Simulation summary

Crystal	Symmetry	System	Functional	Effective mass of electrons [m_e]
BaCaTi2O6	P4/mmm	uniaxially strained by -2% along [001]	PBE	0.59